{"formula": "HgCdSi2As4", "sg": "I-4", "xc": "hybrid DFT (HSE06)", "magnetic moment per atom [μB per atom]": 0.00}
{"formula": "Y2RhAl", "sg": "Fm-3m", "xc": "DFT (r2SCAN)", "resistivity ρ at 300 K [micro-ohm cm]": 29.1}
{"formula": "LiAg", "sg": "I41/amd", "xc": "optB86b-vdW", "formation energy per atom [eV atom⁻¹]": -0.20}
{"formula": "potassium metathioborate", "sg": "R-3c", "xc": "r2SCAN+rVV10", "crystallographic density D_x [g cm⁻³]": 1.97, "energy relative to competing phases [meV per atom]": -43, "cohesive energy [eV atom⁻¹]": 4.36}
{"formula": "LiBiO2", "sg": "Ibam", "xc": "DD-r2SCANH with spin-orbit coupling", "DD-r2SCANH minimum direct gap minus fundamental gap [eV]": 0.00}
{"formula": "B2 TiOs", "sg": "Pm-3m", "xc": "PET-MAD, in a cluster expansion on structures that the potential relaxed and DFT didn't", "remark": "or higher", "critical temperature for disordering predicted by a machine-learned interatomic potential's cluster expansion [K]": 4000, "complete disordering temperature (MLIP-based cluster expansion) [K]": 4000}
{"formula": "Ge2ICl3", "sg": "Cm", "xc": "evGW0 from r2SCAN", "smallest direct gap from eigenvalue self-consistent GW0 [eV]": 2.75}
{"formula": "Mg2Pd", "sg": "I4/mcm", "xc": "DFT (r2SCAN)", "magnetic moment per atom [μB per atom]": 0.00}
{"formula": "SrAl2Te4", "sg": "I422", "xc": "r2SCAN+rVV10", "volume per atom [Å^3/atom]": 33.0}
{"formula": "LuYRh2", "sg": "Fm-3m", "xc": "DFT-PBE", "magnetic moment per atom [μB per atom]": 0.00}
{"formula": "TiReTc2", "sg": "Fm-3m", "xc": "isotropic Eliashberg theory in PBEsol", "isotropic Eliashberg T_c [K]": 8.3}
{"formula": "MoOs2Zn", "sg": "Fm-3m", "xc": "DFT (r2SCAN)", "volume per atom [Å^3/atom]": 14.3}
{"formula": "Na13Sn3Te2", "sg": "I4/mmm", "xc": "DFT (r2SCAN)", "volume per atom [Å^3/atom]": 29.2}
{"formula": "Na7TlSe2", "sg": "I4/mmm", "xc": "r2SCAN+rVV10", "volume per atom [Å^3/atom]": 26.8}
{"formula": "RbNaPb2O3", "sg": "R32", "case": "temperature: 300, carriers: holes, doping: 19", "xc": "r2SCAN's bands with HSE06's correction to the gap (with spin-orbit coupling)", "calculated fundamental gap including spin–orbit effects [eV]": 2.56}
{"formula": "PaPtCd", "sg": "P-62m", "xc": "DFT (r2SCAN)", "formation energy per atom [eV atom⁻¹]": -0.63}